- Fe2PtPd3Ir2 [Pmmm]: mTASK electronic density of states near the Fermi level (within about 0.2 eV) 0.646 states/eV per atom, spin polarisation near the Fermi level 27.93 %, largest atomic spin magnetic moment 3.655 Bohr magnetons
- LaFeSi3 [I4mm], under uniaxial strain of -1.5% in the [110] direction: HSE06 electronic density of states near the Fermi level (within about 0.2 eV) 0.312 states/eV per atom